## scandium copper silicide (ScCuSi) (P6̄2m, hexagonal), holes in the valence band
HSE06 with spin–orbit coupling results
thermopower at 600 K for a doping level of 1e+18 cm⁻³: -16 μV K⁻¹
thermopower at 600 K for a doping level of 1e+19 cm⁻³: -16 μV K⁻¹
thermopower at 600 K for a doping level of 1e+20 cm⁻³: -16 μV K⁻¹
thermopower at 600 K for a doping level of 1e+21 cm⁻³: -6 μV K⁻¹